Computed values

Q: What does PET-OMat-S (machine-learned potential) give for Zr2Ti2CuAg in P4mm?
A: The G_VRH is 34.15 GPa, the E_VRH is 92.08 GPa, the mixing energy relative to ZrTiAg and ZrTiCu in the P4/nmm structure is 5.961 meV per atom, the Voigt-Reuss-Hill Poisson ratio ν_VRH is 0.348, the polycrystalline longitudinal elastic wave velocity v_l is 4.661 km s⁻¹ and the transverse sound velocity v_t of the polycrystalline aggregate is 2.249 km s⁻¹.

Task: estimate the MACE-MPA-0 (machine-learned potential) result for Fe2CoNi3 in P-3m1.
Answer: G_VRH 81.18 GPa, E_VRH 212.7 GPa, elastic stiffness constant C11 311.3 GPa, elastic stiffness constant C12 126.0 GPa, elastic stiffness constant C13 107.9 GPa and elastic stiffness constant C33 374.0 GPa

Q: What does SevenNet-0 (machine-learned potential) give for Rh5Zn in P4/mmm?
A: The G_VRH is 47.43 GPa, the E_VRH is 131.6 GPa, the elastic stiffness constant C11 is 286.5 GPa, the elastic stiffness constant C12 is 122.7 GPa, the elastic stiffness constant C13 is 175.0 GPa and the elastic stiffness constant C33 is 224.5 GPa.

Task: estimate the PET-OMAD-S (machine-learned potential) result for Ba6Se3S2 in C2.
Answer: G_VRH 20.65 GPa, E_VRH 52.21 GPa, maximum zone-centre phonon frequency ω_max of the modelled cell 187.1 cm⁻¹, mixing energy relative to Ba6S5 and Ba6Se5 in the C2/m structure 3.913 meV per atom, Voigt-Reuss-Hill Poisson ratio ν_VRH 0.264 and polycrystalline longitudinal elastic wave velocity v_l 3.723 km s⁻¹

Q: What does DFT-PBEsol give for Mg2C in Fm-3m?
A: The G_VRH is 82.69 GPa, the E_VRH is 192.1 GPa, the elastic stiffness constant C11 is 283.8 GPa, the elastic stiffness constant C12 is -0.11 GPa, the elastic stiffness constant C44 is 56.67 GPa and the Voigt-Reuss-Hill Poisson ratio ν_VRH is 0.161.

Q: What does MACE-MPA-0 (machine-learned potential) give for Ti4Mn4Co4SnGe3 in P-43m?
A: The G_VRH is 84.95 GPa, the E_VRH is 216.9 GPa, the maximum zone-centre phonon frequency ω_max of the modelled cell is 305.7 cm⁻¹, the mixing energy relative to TiMnCoGe and TiMnCoSn in the F-43m structure is 18.09 meV per atom, the Voigt-Reuss-Hill Poisson ratio ν_VRH is 0.277 and the polycrystalline longitudinal elastic wave velocity v_l is 5.914 km s⁻¹.

Task: estimate the DFT-PBEsol result for ordered MgS0.5Te0.5 in P3m1.
Answer: G_VRH 13.75 GPa, E_VRH 37.35 GPa, elastic stiffness constant C11 64.92 GPa, elastic stiffness constant C12 36.11 GPa, elastic stiffness constant C13 31.74 GPa and elastic stiffness constant C33 64.66 GPa

Task: estimate the PET-OMat-S (machine-learned potential) result for Ag10CuAu3 in Pm.
Answer: G_VRH 21.60 GPa, E_VRH 60.35 GPa, maximum zone-centre phonon frequency ω_max of the modelled cell 168.5 cm⁻¹, mixing energy relative to Ag5Cu2 and Ag5Au2 in the R-3m structure -7.113 meV per atom, Voigt-Reuss-Hill Poisson ratio ν_VRH 0.397 and polycrystalline longitudinal elastic wave velocity v_l 3.278 km s⁻¹

Q: What does DFT-PBEsol give for KRb2Ag3O6 in P2/m?
A: The G_VRH is 21.90 GPa, the E_VRH is 57.16 GPa, the maximum zone-centre phonon frequency ω_max of the modelled cell is 571.4 cm⁻¹, the mixing energy relative to RbAgO2 and KAgO2 in the Pmmm structure is 1.961 meV per atom, the Voigt-Reuss-Hill Poisson ratio ν_VRH is 0.305 and the polycrystalline longitudinal elastic wave velocity v_l is 3.856 km s⁻¹.

Task: estimate the PET-OMat-S (machine-learned potential) result for Au9CuAg2 in Cmmm.
Answer: G_VRH 14.67 GPa, E_VRH 42.33 GPa, maximum zone-centre phonon frequency ω_max of the modelled cell 155.8 cm⁻¹, mixing energy relative to Au3Cu and Au3Ag in the P4/mmm structure 15.22 meV per atom, Voigt-Reuss-Hill Poisson ratio ν_VRH 0.443 and polycrystalline longitudinal elastic wave velocity v_l 2.966 km s⁻¹

Task: estimate the MACE-MPA-0 (machine-learned potential) result for BaPdGeSi2 in I4mm.
Answer: G_VRH 38.18 GPa, E_VRH 98.50 GPa, elastic stiffness constant C11 131.1 GPa, elastic stiffness constant C12 50.58 GPa, elastic stiffness constant C13 53.87 GPa and elastic stiffness constant C33 124.7 GPa

Q: What does PET-OMat-S (machine-learned potential) give for CaLa2P in R-3m?
A: The G_VRH is 12.04 GPa, the E_VRH is 30.76 GPa, the elastic stiffness constant C11 is 51.75 GPa, the elastic stiffness constant C12 is 11.95 GPa, the elastic stiffness constant C13 is 12.05 GPa and the elastic stiffness constant C33 is 34.89 GPa.